Compound	Space group	Theory	Highest polar longitudinal frequency [cm-1]
Y2CoTiO6	P21/c	r²SCAN+U and HSE06	716
AuOCl	R-3	DFT (r2SCAN)	641